Computed values

Formula; Space group; Case; Functional; Remark; Result
Ba₂Mn₃As₂O₂(100) surface; I4/mmm; 5.9 Å thick; r2SCAN meta-GGA; not the ground state; work function 2.68 eV
Al₂PAs; P3m1; neutral As vacancy (V_As) (site 4 of 4), calculated in a cell of 64 atoms; r2SCAN+D4; -; largest local magnetic moment (spin contribution) 0.093 μB
CdSn5Se6; C2/m; (010) surface, 12.5 Å film; HISS; -; ionization potential 5.06 eV
Rh2ZnGe; Fm-3m; (110) surface, 10.6 Å film; OFR2; -; work function 4.83 eV
Sn₅Ge₁₁; P1; neutral Ge vacancy (V_Ge) (site 11 of 11), calculated in a cell of 48 atoms; r2SCAN meta-GGA; doubtful; electronic DOS in a window of about ±0.4 eV centered on the Fermi energy 0.165 states/eV per atom
reidite (ZrSiO₄); I4₁/a; Li atom occupying a Si lattice site (Li_Si), 1 out of 4; r2SCAN meta-GGA; -; "lattice constant a 4.817 Å; cell parameter along the c axis 10.51 Å; average distance from the impurity site to the 4 nearest atoms 1.896 Å; ΔV_atom/V_atom 3.044 %"
IrW₃O₈; Immm; -; DFT (PBEsol); -; volume per atom 11.1 A^3/atom
TiPtAu; P4/nmm; -; DFT (PBEsol); -; lowest optical-branch frequency at the BZ center (negative for an imaginary mode) 66.83 cm-1
Rh₇Ga; Fm3̄m; Si atom occupying a Ga lattice site (Si_Ga), 1 out of 4; MACE-MPA-0 (machine-learned potential); -; ΔE_sub -0.21 eV
MgScAg₂F₇; Imm2; Cl atom occupying a F lattice site (Cl_F) (site 1 of 6), 1 out of 28; HSE06 hybrid DFT; -; "computed widest DOS gap near the Fermi level E_F 3.859 eV; computed electronic gap between occupied and empty levels 3.859 eV"
La6AlSb2; P-62m; (10-10) surface, 14.7 Å film; HSE06 hybrid DFT; doubtful: it includes the strain energy of another functional's geometry; surface energy 0.72 J/m²
Sc₅RhGa₄(110) surface; P4/mmm; 4.7 Å thick; DFT (PBEsol); -; computed E_gap 0.00 eV
Ta₂Ru₃Co₃; P4̄m2; Zr atom occupying a Ta lattice site (Zr_Ta) (next to 8 Co and 4 Ru), 1 out of 8; DFT (PBEsol); -; ΔE_sub 0.30 eV
Li₂TeS₃(001) surface; P2₁/c; 7.7 Å thick; N12-SX; -; E_vac − E_CBM 4.02 eV
TaV₂N(001) surface; C2/m; 11.3 Å thick; DFT-LDA; doubtful; work function 3.84 eV
stannite Cu₂HgGeS₄; -; Ca atom occupying a Hg lattice site (Ca_Hg), 1 out of 4; r2SCAN meta-GGA; -; "lattice constant a 5.583 Å; cell parameter along the c axis 10.33 Å; average distance from the impurity site to the 4 nearest atoms 2.666 Å; ΔV_atom/V_atom 1.048 %"